Simulation summary

1. tetragonal Al6PtTh [P4/mmm], element: Al: r2SCAN, harmonic square root of the one-axis MSD of aluminum atoms at 298 K calculated with the r²SCAN functional 0.085 Å